DFT results

According to DFT-r2SCAN, ScZr4C4O (I4/mmm) has a magnetic moment of 0.0 μ_B/atom.
At the DFT-r2SCAN level, eta-Sn4Au (#68) shows a root mean square Fermi velocity of 8.18 10⁵ m/s, an a-axis plasma energy ħω_p of 5.66 eV, a b-axis plasma energy ħω_p of 5.37 eV and an ωp (E ∥ c) of 5.39 eV.
At the DFT-PBEsol level, Ru4CaB4 (#86) shows an enthalpy of formation of -0.4 eV per atom.
According to DFT-PBEsol, Sc6SiN4 (#139) has a magnetic moment of 0.0 μ_B/atom.